Calculated properties

DFT-r2SCAN gives Mg3WN4 [Pmn21] a C44 of 68.7 GPa, a C55 of 73.5 GPa and a C66 of 60.7 GPa.
DFT-r2SCAN predicts that Mn2Fe3Ga3 [Pmmm] has a C44 of 102 GPa, a C55 of 73.3 GPa and a C66 of 111 GPa.
r2SCAN+rVV10 predicts that La3PI3 [I4132] has a C11 of 92.4 GPa, a C12 of 12.0 GPa and a C44 of 13.3 GPa.
DFT-r2SCAN predicts that Zr3CoN [Cmcm] has a C44 of 64.6 GPa, a C55 of 106 GPa and a C66 of 94.7 GPa.
DFT-r2SCAN predicts that TmCuSn [P63/mmc] has a C11 of 179 GPa, a C12 of 76.2 GPa, a C13 of 52.9 GPa, a C33 of 92.4 GPa and a C44 of 58.2 GPa.
DFT-r2SCAN gives beta-MgMoO4 [C2/m] a C46 of -11.4 GPa.
DFT-r2SCAN gives Ag$_4$SF$_4$ [C2/m] a C44 of 5.6 GPa, a C55 of 17.2 GPa, a C66 of 7.2 GPa, a C15 of 0.6 GPa, a C25 of -8.6 GPa and a C35 of 23.6 GPa.
DFT-r2SCAN predicts that WPdPt$_6$ [P4/mmm] has a C11 of 356 GPa, a C12 of 225 GPa, a C13 of 223 GPa, a C33 of 357 GPa, a C44 of 113 GPa and a C66 of 122 GPa.
DFT-r2SCAN gives La$_2$NSeF [C2/m] a C11 of 90.9 GPa, a C12 of 23.1 GPa, a C13 of 38.1 GPa, a C22 of 137 GPa, a C23 of 58.5 GPa and a C33 of 135 GPa.
DFT-r2SCAN gives Sc$_5$Al$_3$C$_4$ [P4/mbm] a C11 of 214 GPa, a C12 of 75.4 GPa, a C13 of 70.4 GPa, a C33 of 277 GPa, a C44 of 105 GPa and a C66 of 79.7 GPa.
r2SCAN+U+rVV10 gives Ag$_2$CoF$_5$ [Pbam] a C11 of 89.4 GPa, a C12 of 51.8 GPa, a C13 of 66.0 GPa, a C22 of 145 GPa, a C23 of 91.2 GPa and a C33 of 153 GPa.
DFT-r2SCAN predicts that Eu2(CO3)3 [C2] has a C46 of 0.5 GPa.
DFT-r2SCAN gives LaPdPtIn [P$\bar{6}$m2] a C11 of 160 GPa, a C12 of 93.0 GPa, a C13 of 66.5 GPa, a C33 of 123 GPa and a C44 of 32.3 GPa.
DFT-r2SCAN predicts that Ca$_4$IrPd [C2/c] (remark: elastically unstable) has a C11 of 75.1 GPa, a C12 of 16.4 GPa, a C13 of 22.2 GPa, a C22 of 65.0 GPa, a C23 of 24.2 GPa and a C33 of 77.4 GPa.
DFT-r2SCAN predicts that LaNiPdAs$_2$ [P4/nmm] has a C11 of 182 GPa, a C12 of 84.2 GPa, a C13 of 91.0 GPa, a C33 of 196 GPa, a C44 of 64.9 GPa and a C66 of 41.2 GPa.
DFT-r2SCAN predicts that Cr$_3$Pd$_{12}$Zn [P4/mmm] has a C11 of 211 GPa, a C12 of 147 GPa, a C13 of 151 GPa, a C33 of 208 GPa, a C44 of 84.1 GPa and a C66 of 79.7 GPa.